First-principles data

DFT-r2SCAN predicts that a Ga atom (bonded to 5 O; 3.85 Å from the defect) at interstitial H (charge -1; as H on metal; nearest metals Zn at 1.7 Å, Ga at 1.9 Å, In at 3.0 Å, In at 3.3 Å and Zn at 3.4 Å) in amorphous InGaZnO4 (remark: not checked against measurements; a learned potential made the glass; usually not the lowest form at this charge; without the cell's charged background, about 0.2 eV higher per unit of positive charge; with the core hole its sign may differ) has a Ga 1s XPS binding energy shift (initial-state approximation) referenced to the mean of all Ga sites in the defect-free film of 0.04 eV and a defect-induced initial-state shift in the Ga 1s binding energy of the same atom of -0.04 eV.
ωB97M-V//ωB97X-D3(BJ) gives dissociative ionization of gas-phase SbI2 by electron impact to give SbI⁺ + I + 2e⁻ (remark: not checked against measurements) a thermochemical threshold at 0 K of 9.96 eV.
rev-vdW-DF2 gives the dissociation of adsorbed MoBr2 into adsorbed MoBr and Br on O-covered, Si-terminated tetragonal MoSi2(112) (12.1 O nm⁻²) (lateral cell area: 1.24 nm²) (remark: this method missed its lab check on clean surfaces' barriers; the layer has a lower arrangement that the search missed; the saddle has no imaginary mode on a rigid slab; the surface itself rearranges; may include a further rebuilding of the surface) a coverage-induced shift of the transition-state energy from its clean-surface value, both relative to the gas phase of 2.11 eV.
DFT-r2SCAN gives aluminum on the molybdenum site in cubic AlMo3 (Pm-3n, cubic) a point-defect relaxation volume from a 216-site supercell calculation of 0.7 Å^3, a separation between the defect atom and its nearest Mo neighbour of 2.53 Å and a Bader charge on the Al point-defect atom of 1.44 e.